amorphous InGaZnO4, In atom (bonded to 6 O; 3.51 Å from the defect) at an O vacancy holding one H (charge -1; as H on metal; the missing O was bonded to 1 In, 1 Ga and 2 Zn; nearest metals Ga at 2.0 Å, In at 2.1 Å, Zn at 2.3 Å, Zn at 2.4 Å and In at 3.6 Å) by r²SCAN (remark: not checked against measurements; a learned potential made the glass; it may ionize in a larger cell; metals trap two of the electrons, and in HSE06 such forms are almost never as stable as charge +1; without the cell's charged background, about 0.2 eV higher per unit of positive charge; with the core hole its sign may differ) -> In 1s binding energy shift without final-state effects, relative to the In average in the defect-free film -0.05 eV, initial-state chemical shift of the In 1s XPS binding energy from the same atom's defect-free value 0.09 eV
CO adsorbed on Ir(111), in-plane cell area 1.03 nm² by r2SCAN+rVV10//rev-vdW-DF2 (remark: at best metastable in rev-vdW-DF2; a forced packing, past saturation) -> ΔE_ads per adsorbate (mean, 18.4 nm^-2, negative = exothermic) -0.78 eV